DFT results

Compound, Space group, Theory, Bulk modulus B [GPa]
La2Mn2Al2C, "C2/m, #12", MACE-MPA-0 (machine-learned potential), 58